Simulation summary

DFT-HSE06 gives the neutral Oᵢ defect in UBaSi₂O₈ (Cmcm) (24-site supercell) (remark: doubtful) a total magnetization of the cell of 2 μ_B.

rVV10 predicts that the La_Pu defect in PuBr₃ (plutonium tribromide) (Cmcm) (1 out of 6) has a total magnetization of the cell of 25 μ_B and a highest spin magnetic moment among all atomic sites of 4.826 μ_B.

vdW-DF-C09 predicts that the Si_Sb defect in PtFeTi₂Sb₂ (Fdd2) (1 out of 8) (remark: doubtful: the moment doesn't fit the electron count, so bands are partly filled on this k-mesh) has a total magnetization of the cell of 0.869 μ_B and a highest spin magnetic moment among all atomic sites of 0.469 μ_B.

vdW-DF2 predicts that the Ru_Ga defect in chalcopyrite silver gallium selenide (1 out of 10) (remark: doubtful: the moment doesn't fit the electron count, so bands are partly filled on this k-mesh) has a total magnetization of the cell of 0.749 μ_B and a highest spin magnetic moment among all atomic sites of 0.527 μ_B.

rVV10 gives the Mo_Re defect in NiRe₂O₈ (nickel perrhenate) (P-3m1) (1 out of 6) a total magnetization of the cell of 7 μ_B and a highest spin magnetic moment among all atomic sites of 1.720 μ_B.

optB88-vdW predicts that the Ir_Ge defect in scheelite hafnium germanate (with 25% iridium) has a total magnetization of the cell of 1 μ_B and a highest spin magnetic moment among all atomic sites of 0.608 μ_B.

DFT-r2SCAN predicts that the neutral Va_O defect (site 1 of 3) in MnSr₂Si₂O₇ (P-42₁m) (48-site supercell) has a total magnetization of the cell of 20 μ_B and a highest spin magnetic moment among all atomic sites of 4.209 μ_B.

r²SCAN+D3(BJ) gives the neutral Va_Br defect (1-fold site) in TeBr₄ (tellurium tetrabromide) (C2/c) (30-site supercell) a total magnetization of the cell of 1 μ_B and a highest spin magnetic moment among all atomic sites of 0.360 μ_B.

BEEF-vdW gives the neutral Va_Mg defect in ordered Mg₀.₅Hg₀.₅S (Pmc2₁) (32-site supercell) (remark: doubtful: the moment doesn't fit the electron count, so bands are partly filled on this k-mesh) a total magnetization of the cell of 1.885 μ_B and a highest spin magnetic moment among all atomic sites of 0.186 μ_B.

r²SCAN+D3(BJ)-ATM predicts that the neutral Va_P defect (site 3 of 4) in ordered AlP₀.₈Sb₀.₂ (Cm) (50-site supercell) has a total magnetization of the cell of 1 μ_B and a highest spin magnetic moment among all atomic sites of 0.124 μ_B.

DFT-r2SCAN gives the Cd_Co defect (site 1 of 2) in Co₃YO₆ (C2/m) (1 out of 9) (remark: doubtful) a total magnetization of the cell of 1 μ_B and a highest spin magnetic moment among all atomic sites of 0.114 μ_B.

GAM gives a neutral Br vacancy (site 2 of 2) in CsCuBr3 (I4/mmm) (30-atom cell) a total magnetization of the cell of 0.997 μ_B and a highest spin magnetic moment among all atomic sites of 0.255 μ_B.